First-principles data

Q: What does r2SCAN+U give for AuHfTiO5 (Cmmm, no. 65)?
A: The E_f is -2.68 eV/atom.